Q: What does PBEsol give for monoclinic ZrHfCs4I8Br4 (space group C2/m, no. 12)?
A: The energy of mixing from Cs4HfZrI12 and Cs4HfZrBr12 in the R-3m structure is 4.323 meV/atom.